First-principles data

monoclinic MgNiFe2Mo2O8 [No. 12] by r2SCAN+U, by a search for non-collinear orders → total magnetization from a noncollinear calculation 4.32 μB per formula unit